| formula | system | functional | remark | A_iso(⁶⁹Ga) [MHz] | principal ⁶⁹Ga hyperfine coupling constant of smallest magnitude [MHz] | principal value of A(⁶⁹Ga) with the second-largest magnitude [MHz] | principal ⁶⁹Ga HFCC (largest in magnitude) [MHz] |
|---|---|---|---|---|---|---|---|
| amorphous-phase Ga2O3 | Ga atom (neighbours O at 1.81, 1.90, 1.92 and 2.03 Å; nearest metal Ga at 2.84 Å; 2.18 Å from the defect) at an O vacancy with one H 2.1 Å away (charge 0; as H on metal; the missing O was bonded to 2 Ga; the metals nearest to the vacant site are Ga at 1.2 Å, Ga at 2.2 Å, Ga at 3.2 Å, Ga at 3.5 Å and Ga at 3.5 Å) | DFT-r2SCAN | not checked against measurements; a learned potential made the glass; this method's Ga and In couplings were 30 to 70% too small in two measured radicals; the isotropic part lacks core polarization; this form is never the stable one in HSE06 | 215 | 200 | 203 | 241 |
| amorphous oxide of Ga and Zn in the atomic ratio 5:1 | Ga atom (neighbours O at 1.86, 1.90, 1.99, 2.11, 2.22 and 2.22 Å; nearest metal Ga at 2.89 Å; 5.14 Å from the defect) at an O vacancy holding one H (charge 0; as H on metal; the missing O was bonded to 3 Ga; nearest metals Ga at 2.0 Å, Ga at 2.0 Å, Ga at 2.1 Å, Ga at 3.2 Å and Ga at 3.4 Å) | HSE06 on r2SCAN geometries | not checked against measurements; a learned potential made the glass; it may ionize in a larger cell; this method's Ga and In couplings were 30 to 70% too small in two measured radicals; the isotropic part lacks core polarization; this form is never the stable one in HSE06 | 180 | 176 | 176 | 187 |